First-principles data

- rhombohedral InGaZnO4 (R3m) with Nb substituting for 11.1% of the Zn (1.4×10²¹ dopants per cm³), layered Ga/Zn ordering, periodically repeated neutral impurities, r2SCAN lattice of the pure host crystal, spin-orbit coupling not included: r2SCAN meta-GGA (remark: the same calculation in HSE06 missed its lab check) rigid-band blue shift of the absorption edge of the undoped host at the same electron density 1.350 eV, Drude effective mass of the dopant-free host with as many conduction electrons, modelled with rigid bands 0.467 m₀, unscreened Drude plasma frequency of the pure host with equivalent rigid-band electron doping 2.01 eV
- Fd-3m Ge_(1−x)Ga_x with x = 0.781% (3.4×10²⁰ substitutional Ga atoms per cm³), neutral dopants in a periodic supercell, undoped r2SCAN lattice parameters, without SOC, CBM taken at L: TASK on r2SCAN geometries (remark: the same calculation in HSE06 missed its lab check) Burstein–Moss shift of the undoped host at the same hole concentration in the rigid-band approximation 0.450 eV, hole optical mass from rigid-band filling of the pure host to the same carrier concentration 0.249 m₀, unscreened free-carrier plasma energy from rigid emptying of the undoped host's valence bands to the same hole concentration 1.38 eV
- rhombohedral InGaZnO4 (R3m) with Ti substituting for 25% of the Ga (3.1×10²¹ dopants per cm³), layered Ga/Zn ordering, periodically repeated neutral impurities, r2SCAN lattice of the pure host crystal, spin-orbit coupling not included: r2SCAN meta-GGA (remark: the same calculation in HSE06 missed its lab check; dopant states pin the Fermi level, so the carrier count is an estimate) rigid-band blue shift of the absorption edge of the undoped host at the same electron density 1.470 eV, Drude effective mass of the dopant-free host with as many conduction electrons, modelled with rigid bands 0.510 m₀, unscreened Drude plasma frequency of the pure host with equivalent rigid-band electron doping 2.08 eV
- 2H-MoTe2 (space group P63/mmc) with Ta replacing 3.12% of the Mo atoms (4.1×10²⁰ cm⁻³), layered bulk, periodic dopants (q = 0), undoped r2SCAN+rVV10 cell, w/o SOC: TASK on r2SCAN+rVV10 geometries (remark: the same calculation in HSE06 missed its lab check; the sampled k-points may miss some valleys) optical band gap widening 0.025 eV